Within r2SCAN+rVV10, a free-standing α-PbO2-type (Pbcn) GeO2(001) slab with 4 cation layers (indexed on a 4.3 × 5.3 × 4.8 Å cell, bare) (remark: not checked against measurements; it may have no barrier to the lower form; only metastable) is found to have a tensile surface stress along the 4.30 Å in-plane lattice vector (compression negative) of 1.87 N/m, a surface stress σs perpendicular to the 4.30 Å cell vector (negative if compressive) of 0.66 N/m and a shear surface stress along the 4.30 Å cell edge (absolute value) of 0.00 N/m.